First-principles data

Task: estimate the PBEsol+DMFT result for the (110) surface of Mn2CoZn (P4mm) (4.0 Å film).
Answer: maximum PM-phase persistent d-shell moment 3.556 Bohr magnetons and max. instantaneous d moment 3.699 Bohr magnetons

Task: estimate the PBEsol+DMFT result for sanguite (potassium copper trichloride) (remark: not the ground state).
Answer: maximum PM-phase persistent d-shell moment 0.084 Bohr magnetons and max. instantaneous d moment 0.486 Bohr magnetons

Task: estimate the PBEsol+DMFT result for Ni replacing Sn in chalcopyrite cadmium tin arsenide (I4̄2d, #122) (1/8 substitution).
Answer: maximum PM-phase persistent d-shell moment 0.036 Bohr magnetons and max. instantaneous d moment 0.651 Bohr magnetons

Task: estimate the PBEsol+DMFT result for CrPdAs (101̄0) (P6̄2m, #189) (16.8 Å thick layer).
Answer: maximum PM-phase persistent d-shell moment 4.285 Bohr magnetons and max. instantaneous d moment 4.380 Bohr magnetons

Q: What does PBEsol+DMFT give for Ti₃Pt (Pm3̄n, #223)?
A: The maximum PM-phase persistent d-shell moment is 0.204 Bohr magnetons and the max. instantaneous d moment is 1.642 Bohr magnetons.

Q: What does PBEsol+DMFT give for a (0001) film of TaNi3 (about 13 Å thick, with Fe for the outermost Ni)?
A: The maximum PM-phase persistent d-shell moment is 1.128 Bohr magnetons, the max. instantaneous d moment is 2.054 Bohr magnetons and the mass enhancement m*/m is 2.199.

Task: estimate the PBEsol+DMFT result for Y replacing Sr in infinite-layer SrCuO₂ (1/8 substitution).
Answer: maximum PM-phase persistent d-shell moment 0.101 Bohr magnetons and max. instantaneous d moment 0.688 Bohr magnetons

Task: estimate the PBEsol+DMFT result for Ba₂LaTi₂O₇ (I4/mmm, #139).
Answer: maximum PM-phase persistent d-shell moment 0.207 Bohr magnetons and max. instantaneous d moment 1.253 Bohr magnetons

Q: What does PBEsol+DMFT give for MnAu2Zn (Fm-3m)?
A: The maximum PM-phase persistent d-shell moment is 3.729 Bohr magnetons and the max. instantaneous d moment is 3.823 Bohr magnetons.

Q: What does PBEsol+DMFT give for Co replacing Zn (6-fold site) in tetragonal zinc orthotitanate (1/8 substitution)?
A: The maximum PM-phase persistent d-shell moment is 2.841 Bohr magnetons and the max. instantaneous d moment is 2.874 Bohr magnetons.

Task: estimate the PBEsol+DMFT result for Te substituting for Ni in LaNiO3 (R-3c) (25% Te).
Answer: maximum PM-phase persistent d-shell moment 1.847 Bohr magnetons and max. instantaneous d moment 1.895 Bohr magnetons

Task: estimate the PBEsol+DMFT result for a neutral Br vacancy in CsMnBr3 (P63/mmc) (30-atom cell) (remark: not the ground state).
Answer: maximum PM-phase persistent d-shell moment 4.869 Bohr magnetons and max. instantaneous d moment 4.882 Bohr magnetons

Task: estimate the PBEsol+DMFT result for Ni₂In₃ (P3̄m1, #164).
Answer: maximum PM-phase persistent d-shell moment 0.038 Bohr magnetons and max. instantaneous d moment 0.953 Bohr magnetons

Task: estimate the PBEsol+DMFT result for NbCrTe₅ (P2₁/m, #11).
Answer: maximum PM-phase persistent d-shell moment 3.227 Bohr magnetons and max. instantaneous d moment 3.461 Bohr magnetons

Q: What does PBEsol+DMFT give for Ni₃Ag₃Al₂ (Pmm2, #25)?
A: The maximum PM-phase persistent d-shell moment is 0.149 Bohr magnetons, the max. instantaneous d moment is 0.986 Bohr magnetons and the mass enhancement m*/m is 1.476.

Q: What does PBEsol+DMFT give for the (110) surface of Fe4Ge (I4/m) (8.7 Å film)?
A: The maximum PM-phase persistent d-shell moment is 2.366 Bohr magnetons and the max. instantaneous d moment is 2.641 Bohr magnetons.

Task: estimate the PBEsol+DMFT result for Fe substituting for Mg in MgAl2O4 (I41/amd) (1 in 4).
Answer: maximum PM-phase persistent d-shell moment 3.848 Bohr magnetons and max. instantaneous d moment 3.868 Bohr magnetons

Task: estimate the PBEsol+DMFT result for Ti2V2C3 (C2/m).
Answer: maximum PM-phase persistent d-shell moment 0.137 Bohr magnetons, max. instantaneous d moment 1.740 Bohr magnetons and mass enhancement m*/m 1.162

Task: estimate the PBEsol+DMFT result for cobalt (Co) (Fm3̄m, #225).
Answer: maximum PM-phase persistent d-shell moment 0.734 Bohr magnetons and max. instantaneous d moment 1.613 Bohr magnetons

Q: What does PBEsol+DMFT give for a (111) slab of Ti₆In₂N (roughly 10 angstroms thick, using the ordered phase's crystallographic axes, outermost indium atoms replaced by scandium)?
A: The maximum PM-phase persistent d-shell moment is 0.392 Bohr magnetons, the max. instantaneous d moment is 1.683 Bohr magnetons and the mass enhancement m*/m is 1.314.

Q: What does PBEsol+DMFT give for Co replacing Mg in akimotoite (magnesium metasilicate) (1/8 substitution)?
A: The maximum PM-phase persistent d-shell moment is 2.871 Bohr magnetons and the max. instantaneous d moment is 2.893 Bohr magnetons.

Task: estimate the PBEsol+DMFT result for Zr₃TiFe₂As₃ (Amm2, #38).
Answer: maximum PM-phase persistent d-shell moment 1.500 Bohr magnetons, max. instantaneous d moment 2.152 Bohr magnetons and mass enhancement m*/m 3.680

Task: estimate the PBEsol+DMFT result for Sc₃PdGa₅ (P6̄2m, #189).
Answer: maximum PM-phase persistent d-shell moment 0.012 Bohr magnetons and max. instantaneous d moment 0.771 Bohr magnetons

Task: estimate the PBEsol+DMFT result for a 2D sheet of FeCuO (P4/nmm, #129) (1-layer-thick film) (remark: not the ground state).
Answer: maximum PM-phase persistent d-shell moment 3.753 Bohr magnetons and max. instantaneous d moment 3.801 Bohr magnetons

Q: What does PBEsol+DMFT give for RuCoAl (F4̄3m, #216)?
A: The maximum PM-phase persistent d-shell moment is 1.001 Bohr magnetons and the max. instantaneous d moment is 1.714 Bohr magnetons.

Task: estimate the PBEsol+DMFT result for NdRu₂P₂ (I4/mmm, #139) (remark: not the ground state).
Answer: maximum PM-phase persistent d-shell moment 0.053 Bohr magnetons, max. instantaneous d moment 1.446 Bohr magnetons and mass enhancement m*/m 1.069

Task: estimate the PBEsol+DMFT result for Sc₃CoCu₂ (010) (Cmmm, #65) (20.2 Å thick layer).
Answer: maximum PM-phase persistent d-shell moment 0.223 Bohr magnetons, max. instantaneous d moment 1.446 Bohr magnetons and mass enhancement m*/m 1.135

Task: estimate the PBEsol+DMFT result for V₂Au (Fmmm, #69).
Answer: maximum PM-phase persistent d-shell moment 0.289 Bohr magnetons, max. instantaneous d moment 1.948 Bohr magnetons and mass enhancement m*/m 1.370

Task: estimate the PBEsol+DMFT result for TaIrRh (P6₃/mmc, #194).
Answer: maximum PM-phase persistent d-shell moment 0.073 Bohr magnetons, max. instantaneous d moment 1.238 Bohr magnetons and mass enhancement m*/m 1.038

Task: estimate the PBEsol+DMFT result for a neutral missing Pt atom in FePt₂Ga (I4/mmm, #139) (calculated in a cell of 32 atoms).
Answer: maximum PM-phase persistent d-shell moment 2.818 Bohr magnetons and max. instantaneous d moment 2.953 Bohr magnetons

Q: What does PBEsol+DMFT give for ScTi₂N₂ (010) (Immm, #71) (6.2 Å thick layer)?
A: The maximum PM-phase persistent d-shell moment is 0.152 Bohr magnetons, the max. instantaneous d moment is 1.492 Bohr magnetons and the mass enhancement m*/m is 1.176.

Q: What does PBEsol+DMFT give for a (101̄0) slab of Mn₃Sn (roughly 9 Å in thickness, outermost Sn sites occupied by Ge)?
A: The maximum PM-phase persistent d-shell moment is 2.932 Bohr magnetons and the max. instantaneous d moment is 3.255 Bohr magnetons.